Calculated properties

monoclinic Ni3 Pd1 (C2/m) by MEAM (force field) -> lowest optical phonon at the zone centre (negative if imaginary) 142.6 cm⁻¹
Ba5Ga5Si (P-6m2), neutral Ga vacancy (4-fold site), 33-atom cell by r2SCAN+SOC -> density of states within about 0.4 eV of the Fermi level 0.355 states/eV per atom
orthorhombic As1 Fr1 Li2 (Pmmn), (010) slab, 17.6 Å thick film by GGA-PBEsol -> ionization energy 2.67 eV
Hg3Zn2Se2Te3 (Cm), (010) surface, 6.5 Å film by HSEsol -> electron affinity 3.91 eV
rhombohedral C4 N3 O1 Ti8 (R-3m), B_C defect (site 1 of 2), 1 out of 8 by HSE06 -> density of states within about 0.4 eV of the Fermi level 0.254 states/eV per atom
Au3 Sb2, thin (0001)-oriented layer, about 8 Å thick, with nickel in place of the outermost gold by HISS -> density of states within about 0.2 eV of the Fermi level 0.567 states/eV per atom
rhombohedral Ir3 Mo1 O8 (R-3), v_O⁰ defect (next to 3 Ir), supercell of 24 atoms by PBEsol+DMFT -> largest lasting moment of a d shell in the paramagnet 0.453 μB, largest instantaneous moment of a d shell 1.734 μB
monoclinic Ge3 Pd1 Sc3 (C2/m), (001) slab, 12.3 Å thick film by HSE06 -> calculated band gap 0.00 eV
tetragonal Ba2 Fe1 O6 Sr1 (I4/m), (100) slab, 11.8 Å thick film by r²SCAN -> net magnetic moment 0.40 μB/atom
tetragonal As1 Ba1 Ga1 Rh2 (I4mm), (100) slab, 8.4 Å thick film by HISS -> density of states within about 0.2 eV of the Fermi level 0.375 states/eV per atom
2H delafossite AgAlO2, Cr_Ag defect, 1 out of 8 by r²SCAN (remark: doubtful) -> largest spin moment on one atom 3.476 μB
In2 S2 Se1, two-dimensional crystal by PBEsol+D3 -> ionization energy 6.51 eV
orthorhombic La2 O1 Se2 (Cmc21), (110) slab, 8.0 Å thick film by HISS (remark: doubtful: it includes the strain energy of another functional's geometry) -> surface energy 0.83 J/m2
Zr3SnTe8 (P63mc), neutral Te vacancy (site 4 of 4), 24-atom cell by HSEsol -> density of states within about 0.4 eV of the Fermi level 0.233 states/eV per atom
orthorhombic Bi2 Mg1 Sr2 (Cmc21) by PET-MAD-S 1.6 (machine-learned potential) -> volume 36.2 Å³/atom
V2Mn3CoSi2 (R3m) by optB88-vdW -> density of states within about 0.4 eV of the Fermi level 0.509 states/eV per atom
monoclinic Pd2 S1 Se2 Te1 (P21), (100) slab, 18.3 Å thick film by GGA-PBEsol -> surface energy 0.51 J/m2
monoclinic B1 Sc6 Se5 (C2/m) by GGA-PBEsol -> density of states within about 0.4 eV of the Fermi level 0.421 states/eV per atom
rhombohedral Al4 Ni1 Pt2 (R-3m), (10-10) slab, 3.6 Å thick film by HSE06 -> density of states within about 0.2 eV of the Fermi level 0.391 states/eV per atom
monoclinic Co1 Mg2 Ru1 Sb2 (C2/c), Mg_Co⁰ defect, supercell of 24 atoms by PBEsol+DMFT -> largest lasting moment of a d shell in the paramagnet 0.363 μB, largest instantaneous moment of a d shell 1.390 μB
L10 MnPd, Ge_Pd defect, 1 out of 16 by r²SCAN -> lattice constant a 2.841 Å, lattice constant c 3.674 Å, mean distance from the doped site to its 12 nearest neighbours 2.768 Å, change in volume per atom -0.366 %
cubic Al4 Nb1 Zr1 (F-43m), Ti_Zr defect, 1 out of 4 by HSE12 -> density of states within about 0.4 eV of the Fermi level 0.314 states/eV per atom
Ir5InAl4 (P4/mmm), (110) surface, 8.4 Å film by GGA-PBEsol -> work function 5.04 eV
tetragonal Ga3 In2 Sb5 (I-4m2), (100) slab, 6.7 Å thick film by PBEsol+D3 -> electron affinity 4.42 eV